Computed values

neutral Se atom interacting with a neutral Pb atom in vacuum, head-on approach along the lowest potential curve found, at the stated c.m. energy
functional: scalar-relativistic LDA
remark: not checked against measurements
distance of closest approach (at 300 eV): 0.950 Å
distance of closest approach (at 1000 eV): 0.706 Å
distance of closest approach (at 3000 eV): 0.515 Å

neutral Cl atom interacting with a neutral Pb atom in vacuum, head-on approach along the lowest potential curve found, at the stated c.m. energy
functional: scalar-relativistic PBE0
remark: not checked against measurements
distance of closest approach (at 300 eV): 0.866 Å
distance of closest approach (at 1000 eV): 0.624 Å
distance of closest approach (at 3000 eV): 0.4354 Å

neutral Cs atom interacting with a neutral Hf atom in vacuum, head-on approach along the lowest potential curve found, at the stated c.m. energy
functional: scalar-relativistic MP2
remark: not checked against measurements; lacks spin-orbit coupling, which matters here; less sure, as one determinant describes the pair poorly
distance of closest approach (at 3 eV): 2.240 Å

neutral C atom interacting with a neutral Pt atom in vacuum, head-on approach along the lowest potential curve found, at the stated c.m. energy
functional: scalar-relativistic r²SCAN
remark: not checked against measurements; lacks spin-orbit coupling, which matters here
distance of closest approach (at 1 eV): 1.281 Å
distance of closest approach (at 3 eV): 1.249 Å
distance of closest approach (at 10 eV): 1.166 Å
distance of closest approach (at 30 eV): 1.032 Å
distance of closest approach (at 100 eV): 0.840 Å

neutral Ca atom interacting with a neutral Ru atom in vacuum, head-on approach along the lowest potential curve found, at the stated c.m. energy
functional: scalar-relativistic MP2
remark: not checked against measurements
distance of closest approach (at 30 eV): 1.250 Å
distance of closest approach (at 100 eV): 1.013 Å
distance of closest approach (at 300 eV): 0.802 Å
distance of closest approach (at 1000 eV): 0.577 Å
distance of closest approach (at 3000 eV): 0.3955 Å

neutral Al atom interacting with a neutral V atom in vacuum, head-on approach along the lowest potential curve found, at the stated c.m. energy
functional: scalar-relativistic MP2
remark: not checked against measurements
distance of closest approach (at 1000 eV): 0.4298 Å
distance of closest approach (at 3000 eV): 0.2787 Å

an isolated pair of neutral K and Ag atoms, lowest electronic state found, head-on collision, by centre-of-mass energy
functional: scalar-relativistic r²SCAN
remark: not checked against measurements
distance of closest approach (at 1000 eV): 0.585 Å
distance of closest approach (at 3000 eV): 0.3979 Å

neutral W atom interacting with a neutral Re atom in vacuum, head-on approach along the lowest potential curve found, at the stated c.m. energy
functional: scalar-relativistic LDA
remark: not checked against measurements
distance of closest approach (at 300 eV): 0.977 Å
distance of closest approach (at 1000 eV): 0.757 Å
distance of closest approach (at 3000 eV): 0.578 Å

an isolated pair of neutral Ru and Rh atoms, lowest electronic state found, head-on collision, by centre-of-mass energy
functional: scalar-relativistic LDA
remark: not checked against measurements
distance of closest approach (at 1000 eV): 0.688 Å
distance of closest approach (at 3000 eV): 0.4901 Å

neutral Be atom interacting with a neutral P atom in vacuum, head-on approach along the lowest potential curve found, at the stated c.m. energy
functional: scalar-relativistic LDA
remark: not checked against measurements
distance of closest approach (at 1 eV): 1.453 Å
distance of closest approach (at 3 eV): 1.364 Å
distance of closest approach (at 10 eV): 1.167 Å
distance of closest approach (at 30 eV): 0.907 Å
distance of closest approach (at 100 eV): 0.622 Å
distance of closest approach (at 300 eV): 0.4274 Å

an isolated pair of neutral Ba and Hg atoms, lowest electronic state found, head-on collision, by centre-of-mass energy
functional: scalar-relativistic LDA
remark: not checked against measurements
distance of closest approach (at 1 eV): 2.562 Å
distance of closest approach (at 3 eV): 2.270 Å
distance of closest approach (at 10 eV): 1.915 Å
distance of closest approach (at 30 eV): 1.609 Å
distance of closest approach (at 100 eV): 1.298 Å
distance of closest approach (at 300 eV): 1.041 Å

S–S pair (neutral atoms, isolated), head-on approach along the lowest potential curve found, at the stated c.m. energy
functional: scalar-relativistic ωB97M-V
remark: not checked against measurements
distance of closest approach (at 1 eV): 1.480 Å
distance of closest approach (at 3 eV): 1.435 Å
distance of closest approach (at 10 eV): 1.326 Å
distance of closest approach (at 30 eV): 1.164 Å
distance of closest approach (at 100 eV): 0.919 Å
distance of closest approach (at 300 eV): 0.651 Å

neutral Ne atom interacting with a neutral S atom in vacuum, head-on approach along the lowest potential curve found, at the stated c.m. energy
functional: scalar-relativistic r²SCAN
remark: not checked against measurements
distance of closest approach (at 1000 eV): 0.3581 Å
distance of closest approach (at 3000 eV): 0.220 Å

an isolated pair of neutral P and V atoms, lowest electronic state found, head-on collision, by centre-of-mass energy
functional: scalar-relativistic MP2
remark: not checked against measurements
distance of closest approach (at 3000 eV): 0.2954 Å

an isolated pair of neutral Zr and Bi atoms, lowest electronic state found, head-on collision, by centre-of-mass energy
functional: scalar-relativistic LDA
remark: not checked against measurements; lacks spin-orbit coupling, which matters here
distance of closest approach (at 1 eV): 2.027 Å
distance of closest approach (at 3 eV): 1.957 Å
distance of closest approach (at 10 eV): 1.798 Å
distance of closest approach (at 30 eV): 1.565 Å
distance of closest approach (at 100 eV): 1.266 Å

neutral K atom interacting with a neutral Pb atom in vacuum, head-on approach along the lowest potential curve found, at the stated c.m. energy
functional: scalar-relativistic CCSD(T)
remark: not checked against measurements
distance of closest approach (at 300 eV): 0.891 Å
distance of closest approach (at 1000 eV): 0.641 Å

an isolated pair of neutral Rb and W atoms, lowest electronic state found, head-on collision, by centre-of-mass energy
functional: scalar-relativistic MP2
remark: not checked against measurements
distance of closest approach (at 300 eV): 0.937 Å
distance of closest approach (at 1000 eV): 0.691 Å

an isolated pair of neutral Si and Ti atoms, lowest electronic state found, head-on collision, by centre-of-mass energy
functional: scalar-relativistic PBE0
remark: not checked against measurements
distance of closest approach (at 1 eV): 1.708 Å
distance of closest approach (at 3 eV): 1.607 Å
distance of closest approach (at 10 eV): 1.413 Å
distance of closest approach (at 30 eV): 1.178 Å
distance of closest approach (at 100 eV): 0.925 Å
distance of closest approach (at 300 eV): 0.670 Å

an isolated pair of neutral Se and Zr atoms, lowest electronic state found, head-on collision, by centre-of-mass energy
functional: scalar-relativistic ωB97M-V
remark: not checked against measurements
distance of closest approach (at 1 eV): 1.795 Å
distance of closest approach (at 3 eV): 1.738 Å
distance of closest approach (at 10 eV): 1.608 Å
distance of closest approach (at 30 eV): 1.410 Å
distance of closest approach (at 100 eV): 1.127 Å
distance of closest approach (at 300 eV): 0.865 Å

neutral Mn atom interacting with a neutral Sn atom in vacuum, head-on approach along the lowest potential curve found, at the stated c.m. energy
functional: scalar-relativistic ωB97M-V
remark: not checked against measurements
distance of closest approach (at 1 eV): 2.048 Å
distance of closest approach (at 3 eV): 1.901 Å
distance of closest approach (at 10 eV): 1.662 Å
distance of closest approach (at 30 eV): 1.406 Å
distance of closest approach (at 100 eV): 1.114 Å
distance of closest approach (at 300 eV): 0.851 Å

an isolated pair of neutral Ge and Rh atoms, lowest electronic state found, head-on collision, by centre-of-mass energy
functional: scalar-relativistic PBE0
remark: not checked against measurements
distance of closest approach (at 1000 eV): 0.623 Å
distance of closest approach (at 3000 eV): 0.4512 Å

an isolated pair of neutral Al and Sn atoms, lowest electronic state found, head-on collision, by centre-of-mass energy
functional: scalar-relativistic Hartree-Fock
remark: not checked against measurements
distance of closest approach (at 1000 eV): 0.537 Å

neutral Al atom interacting with a neutral Zn atom in vacuum, head-on approach along the lowest potential curve found, at the stated c.m. energy
functional: scalar-relativistic ωB97M-V
remark: not checked against measurements
distance of closest approach (at 1000 eV): 0.4569 Å
distance of closest approach (at 3000 eV): 0.3034 Å

neutral Sn atom interacting with a neutral Xe atom in vacuum, head-on approach along the lowest potential curve found, at the stated c.m. energy
functional: scalar-relativistic Hartree-Fock
remark: not checked against measurements
distance of closest approach (at 1 eV): 2.713 Å
distance of closest approach (at 3 eV): 2.366 Å
distance of closest approach (at 10 eV): 1.992 Å
distance of closest approach (at 30 eV): 1.654 Å
distance of closest approach (at 100 eV): 1.298 Å
distance of closest approach (at 300 eV): 1.019 Å